Q: What does r2SCAN meta-GGA give for ScI3 (R-3c)?
A: The density is 4.71 g/cc, the E_compound − E_competing phases is 95 meV per atom and the cohesive energy E_c is 3.30 eV atom⁻¹.
When ScI3 (R-3) is measured, the density is 4.7 g/cm³ and the cohesive energy is 3.23 eV per atom (heats of formation).

Q: What does r2SCAN meta-GGA give for WH2 (P63mc)?
A: The density is 14.75 g/cc, the E_compound − E_competing phases is 284 meV per atom, the cohesive energy E_c is 3.93 eV atom⁻¹ and the total DOS at the Fermi energy is 0.23 per eV per atom.

Q: What does r²SCAN+rVV10 give for PtSnSe (Pca21)?
A: The density is 10.48 g/cc, the E_compound − E_competing phases is -110 meV per atom and the cohesive energy E_c is 4.75 eV atom⁻¹.

Q: What does r²SCAN+U give for BaCr2VO6 (Cmc2_1, no. 36)?
A: The density is 4.59 g/cc and the E_compound − E_competing phases is 71 meV per atom.